{"compound": "Y4PdAg2Ga", "space_group": "R-3m", "method": "r²SCAN", "formation enthalpy [eV atom⁻¹]": -0.56}
{"compound": "(NH4)2CdNi(SCN)6", "space_group": "P2_1/c", "method": "r2SCAN+rVV10", "formation enthalpy [eV atom⁻¹]": -0.07}
{"compound": "Cs2NaPbF6", "space_group": "Fm-3m", "method": "r²SCAN", "formation enthalpy [eV atom⁻¹]": -2.73}
{"compound": "C10H12ClNO3", "space_group": "P2_1", "method": "r2SCAN+rVV10", "formation enthalpy [eV atom⁻¹]": -0.27}
{"compound": "MgCoGa", "space_group": "I4mm", "method": "r²SCAN", "formation enthalpy [eV atom⁻¹]": -0.07}
{"compound": "NbW", "space_group": "P4/nmm", "method": "r²SCAN", "formation enthalpy [eV atom⁻¹]": -0.05}
{"compound": "C12H8O10P2W2", "space_group": "P-1", "method": "r2SCAN+rVV10", "formation enthalpy [eV atom⁻¹]": -0.54}
{"compound": "LaPdGeP", "space_group": "P4/nmm", "method": "r²SCAN", "formation enthalpy [eV atom⁻¹]": -1.07}
{"compound": "ErTmF6", "space_group": "Fm-3m", "method": "r²SCAN", "formation enthalpy [eV atom⁻¹]": -4.45}
{"compound": "HfPtAu", "space_group": "I4mm", "method": "r²SCAN", "formation enthalpy [eV atom⁻¹]": -0.97}
{"compound": "K3PmHo2S6", "space_group": "C2/m", "method": "r2SCAN+rVV10", "formation enthalpy [eV atom⁻¹]": -2.19}
{"compound": "Ti2Pd9In", "space_group": "P4/mmm", "method": "r²SCAN", "formation enthalpy [eV atom⁻¹]": -0.62}
{"compound": "Cs3InI4", "space_group": "Cmmm", "method": "r2SCAN+rVV10", "formation enthalpy [eV atom⁻¹]": -1.42}
{"compound": "La2Sc3", "space_group": "R-3m", "method": "r²SCAN", "formation enthalpy [eV atom⁻¹]": 0.10}
{"compound": "Cs3MnBr7", "space_group": "P4/mbm", "method": "r2SCAN+U+rVV10", "formation enthalpy [eV atom⁻¹]": -1.46}
{"compound": "Ba2PtHfO6", "space_group": "Fm-3m", "method": "r²SCAN", "formation enthalpy [eV atom⁻¹]": -2.70}
{"compound": "Ta5Pd", "space_group": "Cmmm", "method": "r²SCAN", "formation enthalpy [eV atom⁻¹]": -0.08}
{"compound": "CuAuSeS3", "space_group": "P2_1/m", "method": "r²SCAN", "formation enthalpy [eV atom⁻¹]": -0.10}
{"compound": "Fe2Rh3Pd2", "space_group": "Cmmm", "method": "r²SCAN", "formation enthalpy [eV atom⁻¹]": -0.05}
{"compound": "Zn3Al", "space_group": "Pmmm", "method": "r²SCAN", "formation enthalpy [eV atom⁻¹]": 0.04}
{"compound": "CaBr2·2H2O", "space_group": "C2/m", "method": "r2SCAN+rVV10", "formation enthalpy [eV atom⁻¹]": -1.50}
{"compound": "Na4Ti5O12", "space_group": "P-3", "method": "r²SCAN", "formation enthalpy [eV atom⁻¹]": -2.98}
{"compound": "Sc2SbO2", "space_group": "I4/mmm", "method": "r²SCAN", "formation enthalpy [eV atom⁻¹]": -2.81}
{"compound": "FrCaP", "space_group": "P4/nmm", "method": "r2SCAN+rVV10", "formation enthalpy [eV atom⁻¹]": -0.97}
{"compound": "Hf2MnZn6", "space_group": "P-3m1", "method": "r²SCAN", "formation enthalpy [eV atom⁻¹]": -0.18}
{"compound": "PaOTe", "space_group": "P4/nmm", "method": "r2SCAN+rVV10", "formation enthalpy [eV atom⁻¹]": -2.52}
{"compound": "PuZrH4", "space_group": "P4/mmm", "method": "r²SCAN", "formation enthalpy [eV atom⁻¹]": -0.60}
{"compound": "RbNaCd3O4", "space_group": "Cm", "method": "r²SCAN", "formation enthalpy [eV atom⁻¹]": -1.28}
{"compound": "WCr2Ni9", "space_group": "P4/mmm", "method": "r²SCAN", "formation enthalpy [eV atom⁻¹]": 0.01}
{"compound": "HfTiPd6", "space_group": "P4/mmm", "method": "r²SCAN", "formation enthalpy [eV atom⁻¹]": -0.76}
{"compound": "Ag5F", "space_group": "Cm", "method": "r²SCAN", "formation enthalpy [eV atom⁻¹]": -0.33}
{"compound": "Fe3NiAs2", "space_group": "Pmc2_1", "method": "r²SCAN", "formation enthalpy [eV atom⁻¹]": -0.02}